DFT results

Crystal & Symmetry & Method & Atomic volume [A^3/atom] \\
\hline
tetragonal Sc$_{2}$Co$_{4}$GaGe$_{3}$ & P$\bar{4}$m2, #115 & r2SCAN meta-GGA & 15 \\
trigonal Y$_{3}$As$_{2}$P & P$\bar{3}$m1, #164 & r2SCAN meta-GGA & 24 \\
triclinic SrH$_{2}$BrF$_{8}$ & P$\bar{1}$, #2 & r2SCAN meta-GGA & 13 \\
rhombohedral Ca$_{2}$LaPaO$_{6}$ & R3, #146 & r2SCAN meta-GGA & 16 \\
C11H8BrHgI2N3O & C2/m & r2SCAN+rVV10 & 14 \\
Ba5As4 & Cmce & r2SCAN+rVV10 & 34 \\
monoclinic BaPtAs$_{2}$ & P2/m, #10 & r2SCAN+rVV10 & 25 \\
tetragonal TaRuCu$_{2}$ & I4/mmm, #139 & r2SCAN meta-GGA & 14 \\
triclinic C$_{28}$H$_{30}$MnN$_{4}$O$_{8}$ & P$\bar{1}$, #2 & r2SCAN+rVV10 & 9 \\
trigonal Y$_{3}$BiS$_{2}$ & P$\bar{3}$m1, #164 & r2SCAN meta-GGA & 24 \\
orthorhombic Cs$_{3}$NaSn$_{4}$ & Cmcm, #63 & r2SCAN meta-GGA & 44 \\
cubic Y$_{4}$GeAs$_{3}$ & Pm$\bar{3}$m, #221 & r2SCAN meta-GGA & 25 \\
orthorhombic Sr$_{2}$MgNpS$_{5}$ & Cmc2$_{1}$, #36 & r2SCAN meta-GGA & 24 \\
orthorhombic La$_{3}$Ag$_{2}$Sn & Cmmm, #65 & r2SCAN meta-GGA & 29 \\
monoclinic Cs$_{3}$NpF$_{7}$ & Cm, #8 & r2SCAN meta-GGA & 24 \\
monoclinic La$_{2}$Ru$_{2}$Sn$_{2}$N & C2/m, #12 & r2SCAN meta-GGA & 22 \\
Sc4GeC2Sb & P-6m2 & r2SCAN meta-GGA & 17 \\
ZrV4S8 & P63/mmc & r2SCAN meta-GGA & 18 \\
orthorhombic URb$_{2}$Cl$_{5}$ & Pnma & r2SCAN+U & 31 \\
ZrTa2Ga2 & P4/mbm & r2SCAN meta-GGA & 17 \\
monoclinic Cs$_{6}$Au$_{3}$ICl$_{2}$ & C2/m, #12 & r2SCAN+rVV10 & 46 \\
rhombohedral Y$_{2}$CO & R$\bar{3}$m, #166 & r2SCAN meta-GGA & 15 \\
VNi4Pt4 & I4/mmm & r2SCAN meta-GGA & 13 \\
orthorhombic Mg$_{6}$Zn$_{2}$Ga & Immm, #71 & r2SCAN meta-GGA & 20 \\